Computed values

4-atom Pd cluster supported on α-cristobalite SiO2(101) with a single-silanol density of 4.9 nm⁻², lowest in energy among the flat-lying isomers; r2SCAN+rVV10 (remark: the flat form isn't level); min. d(Pd–Pd), intracluster: 2.52 Å; min. distance to a surface oxygen atom: 2.16 Å; Bader net charge on the supported cluster (positive = electron-deficient): 0.08 e; μ_spin(cluster), Hirshfeld: 1.9 μB; cluster–support adhesion energy, E_adh (gas-phase cluster fixed in the adsorbed geometry as reference, positive for binding): 2.03 eV